formula  space group  system  method  remark  result
ordered Sc0.25Al0.75N  Cm, monoclinic  Cd interstitial  DFT (r2SCAN)  -  ΔV_rel(Cd_i) 26.3 Å^3; change in total magnetic moment of the cell on adding one Cd atom 0.00 μ_B
CuAlTeS  Cc, monoclinic  -  hybrid DFT (HSE06)  -  calculated bandgap energy 2.49 eV
Sr4SnN4  P-1, triclinic  (110) surface plane  DFT (r2SCAN)  perhaps lowered by a distortion  surface energy σ 0.82 J m⁻²
Sc2Ti3O9  C2/m, monoclinic  -  G0W0 with the Bethe-Salpeter equation (from r2SCAN)  -  lowest G₀W₀-BSE excitation energy at Q = 0 2.88 eV; calculated electron–hole binding energy counted in the optical gap E_opt 0.43 eV
NaGaO2  Pbca, orthorhombic  -  hybrid DFT (HSE06)  -  calculated smallest direct band-gap energy Eg,dir 4.60 eV
half-Heusler TiRhSn  -  (100) surface plane  DFT (r2SCAN)  -  work function Φ 4.09 eV
BaLa2O2  I4/mmm, tetragonal  (103) surface plane  DFT (r2SCAN)  -  surface energy σ 0.45 J m⁻²
YC  C2/m, monoclinic  -  DFT (r2SCAN)  the magnetic order is undecided  site magnetic moment (max.) 0.06 μ_B; magnetization 0.06 T; magnitude of the spin polarization at the Fermi level 2 %
Pt2PdSi  Cmcm, orthorhombic  (112) surface plane  DFT (r2SCAN)  on (112), with the saddle 0.07 eV below the gas  r2SCAN E_act for surface dissociation of H2O (gas-phase initial state) 0.00 eV
InSnTe  R-3m, rhombohedral  (0001) surface plane  r2SCAN+rVV10  -  ionization energy 4.91 eV
Ba2Sc2O5  Pbam, orthorhombic  Cl interstitial  DFT (r2SCAN)  -  change in total magnetic moment of the cell on adding one Cl atom 0.98 μ_B
FeNbSe3  P-31c, trigonal  (0001) surface plane  r2SCAN+rVV10  -  work function Φ 4.65 eV
Ba3ScBi3  Cmce  Be on Sc's site  r2SCAN+rVV10, against HSE06's band edges  -  acceptor CTL w.r.t. VBM 0.32 eV; energy separation between the deepest defect level and the nearest band edge 0.32 eV; defect PL peak position 0.68 eV; classical carrier capture barrier ΔEb 0.48 eV
LiRu2O6  P42/mnm, tetragonal  -  DFT (r2SCAN)  -  magnetic moment per atom 0.00 μB/atom
Ho2MgGe2  P4/mbm  (100) surface  DFT (r2SCAN)  -  molecular CO2 adsorption energy (DFT, r2SCAN) -2.72 eV
PrYO3  Pnma, orthorhombic  -  DFT (r2SCAN)  -  cell volume per atom 15.1 Å³/atom
LaPd2In  P63/mmc  (11-20) surface  DFT (r2SCAN)  -  surface energy σ 1.09 J m⁻²
CaMn(CO3)2  R-3, rhombohedral  -  DFT (r2SCAN)  -  bulk elastic modulus 96 GPa
Heusler LiNi2Sn  -  (110) surface plane, without spin polarization  DFT (r2SCAN)  -  work function Φ 4.16 eV
Sc5Hf5Ge6  Amm2, orthorhombic  (100) surface plane  DFT (r2SCAN)  on the Sc side of (100), next to Sc  r2SCAN E_act for CH4_ads dissociation 0.65 eV; r2SCAN E_act for surface dissociation of CH4 (gas-phase initial state) 0.339 eV; ETS(CH4 dissociation, r²SCAN) 0.34 eV
BaLa2In2O7  P42/mnm, tetragonal  (110) surface plane  DFT (r2SCAN)  -  surface energy σ 1.15 J m⁻²
rutile TaO2  -  -  DFT (r2SCAN)  -  formation energy -2.81 eV/atom
SbSiTe3  P-31m  -  HSE06+D3  -  formation energy -0.12 eV/atom
Ge2N3H  Cmc21  -  hybrid DFT (HSE06)  -  calculated smallest direct band-gap energy Eg,dir 4.75 eV
Mg2HgCdS4  I-42m, tetragonal  -  r2SCAN+rVV10  -  cell volume per atom 23.8 Å³/atom
ScAlF6  Fm-3m, cubic  -  DFT (r2SCAN)  -  cell volume per atom 13.9 Å³/atom
Gd(OH)2Cl  P21/m, monoclinic  -  hybrid DFT (HSE06)  -  calculated smallest direct band-gap energy Eg,dir 6.16 eV; calculated band gap with SOC 6.03 eV
NaAuIn2  Cmcm, orthorhombic  neutral missing Na atom, under sodium-rich conditions  DFT (r2SCAN)  -  formation energy E_f 1.26 eV
Pr2MoC2  P42/mnm, tetragonal  (001) surface plane  DFT (r2SCAN)  -  ΔE_H* (r2SCAN) -0.89 eV
ScGa24Al7N32  P1  -  r2SCANh  -  formation energy -0.92 eV/atom
Bi2ZrO5  Pnma, orthorhombic  -  hybrid DFT (HSE06)  -  calculated smallest direct band-gap energy Eg,dir 2.46 eV; calculated band gap with SOC 2.09 eV; ρ_calc 9.17 g/cm³; signed distance to the hull of all other phases (positive above) 77 meV/atom
BaZn2O3  Cmc21  -  HSE06 with spin-orbit coupling where it matters, at 300 K  -  density of states effective mass for electrons mde with the HSE06 hybrid functional 0.33 m0